First-principles data

formula & space group & system & method & lattice strain Δd/d$_0$ of the (001) planes [%] \\
\hline
tetragonal UYO$_4$ & No. 123 & +1.6% isotropic strain within the (001) plane & DFT (PBEsol) & -0.791 \\
TiPtGe & P4/nmm & +1.5% biaxial strain in the (001) plane & r2SCAN meta-GGA & -1.466 \\
La2Ni2SnSiAs2 & P4mm & -1% biaxial strain in the (001) plane & r2SCAN meta-GGA & 0.848 \\
tetragonal V$_2$Nb$_5$ & No. 139 & -1.2% isotropic strain within the (001) plane & r2SCAN meta-GGA & 1.244 \\
tetragonal In$_2$MgSiN$_4$ & No. 121 & +2.4% isotropic strain within the (001) plane & HSE06 hybrid DFT & -3.269 \\
Hg2Zn5S7 & I-4m2 & -1% biaxial strain in the (001) plane & HSE06 hybrid DFT & 1.217 \\
tetragonal Sn$_4$Co & No. 125 & -0.5% isotropic strain within the (001) plane & DFT (PBEsol) & 0.185 \\
tetragonal AlFe$_7$ & No. 139 & +2.4% isotropic strain within the (001) plane & DFT (PBEsol) & -2.453 \\
Gd2BiO2 & I4/mmm & -1% biaxial strain in the (001) plane & DFT (PBEsol) & 0.699 \\
tetragonal Zn$_4$Co$_3$Fe & No. 123 & +3% isotropic strain within the (001) plane & r2SCAN meta-GGA & -3.950 \\
tetragonal ZnAu$_3$Y$_4$ & No. 123 & -2% isotropic strain within the (001) plane & r2SCAN meta-GGA & 2.164 \\
tetragonal AuPd$_2$Pt & No. 123 & +1% isotropic strain within the (001) plane & r2SCAN meta-GGA & -1.556 \\
tetragonal AlAgGeO$_4$ & No. 82 & +1.2% isotropic strain within the (001) plane & r2SCAN meta-GGA & -1.673 \\
tetragonal SbGaO$_2$Se & No. 99 & +1.5% isotropic strain within the (001) plane & HSE06 hybrid DFT & -1.169 \\
tetragonal BiAg$_3$Se$_4$ & No. 121 & +2.4% isotropic strain within the (001) plane & r2SCAN meta-GGA & -4.053 \\
tetragonal cerium fluorosulfide & No. 129 & +1.5% isotropic strain within the (001) plane & DFT (PBEsol) & -1.325 \\
RuCoSi & P4/nmm & -1.5% biaxial strain in the (001) plane & DFT (PBEsol) & 1.275 \\
tetragonal GaCu$_2$AuS$_4$ & No. 121 & +1% isotropic strain within the (001) plane & r2SCAN meta-GGA & -1.520 \\
ZrNiGe4 & P4/mmm & +1% biaxial strain in the (001) plane & r2SCAN meta-GGA & -0.828 \\
Ba4Mg3Zn & P4/mmm & -1.2% biaxial strain in the (001) plane & r2SCAN meta-GGA & 1.326 \\
tetragonal In$_2$Co$_2$Ir$_2$ZrHf & No. 115 & -2.4% isotropic strain within the (001) plane & DFT (PBEsol) & 3.846 \\
tetragonal RhRuZr$_6$ & No. 139 & -1.2% isotropic strain within the (001) plane & r2SCAN meta-GGA & 1.391 \\
tetragonal Pt$_2$MnSc & No. 123 & -3.6% isotropic strain within the (001) plane & DFT (PBEsol) & 3.699 \\
tetragonal Cu$_3$SbTe$_4$ & No. 121 & +3% isotropic strain within the (001) plane & r2SCAN meta-GGA & -3.683 \\